First-principles data

crystal  case  theory  Al-Cl bond length in the transition state (breaking bond) [angstrom]  imaginary frequency of the transition state (magnitude, rigid slab) [cm⁻¹]  Q_ads^TS (Bader, net) [e]  zero-point energy contribution to the forward activation barrier [eV]
loss of the Cl ligand (Al(acac)Cl* → Al(acac)* + Cl*) over Al/Ru-terminated RuAl(110)  acac: acetylacetonate  rev-vdW-DF2  2.69  101  0.58  0.10